r2SCAN+rVV10 run on FeB-type YPt finished: mean atomic volume = 22 Å³/atom